DFT results

GaInPSb (P3m1, #156) (+2.4% biaxial strain in the (0001) plane, other dimensions held) was studied in PET-OMat-S (machine-learned potential), where its strain energy Es equals 11.83 meV atom⁻¹ and its mean in-plane stress σ∥ (positive = tensile) equals 2.641 GPa.